Computed values

bare Si0.5Ge0.5(100), with buckled dimers (p(2×2)), Ta atom (bonded to 5 Cl, and to Ge of the surface) of intact adsorbed TaCl5, coverage 0.82 per nm² by r²SCAN ΔSCF on r²SCAN+rVV10 geometries (remark: not checked against measurements; one random arrangement of the alloy; partly dissociated, with a bond stretched by over 18%; less sure, as electrons probably drifted into a level that the hole pulls down; less sure for a transition metal in a compound) => core-level Ta 4f7/2 binding-energy shift (relative to Ta bonded to 5 Cl in gaseous TaCl5) -3.08 eV, final-state (screening) part of the Ta 4f7/2 shift (relative to Ta bonded to 5 Cl in gaseous TaCl5) -2.68 eV
clean NiSi(010) slab (Miller indices referred to the Pnma cell with b shortest), Ta atom (bonded to 5 N) of intact adsorbed Ta(NMe2)5, 0.44 nm⁻² coverage by RPBE ΔSCF on r²SCAN+rVV10 geometries (remark: not checked against measurements; the thin slab distorts; the surface is metastable, as it has a lower form; at best metastable, as a reacted form is lower; less sure for a transition metal in a compound) => core-level Ta 4f7/2 binding-energy shift (relative to Ta bonded to 5 N in gaseous Ta(NMe2)5, after adding the adsorbate-free surface's work function) 0.39 eV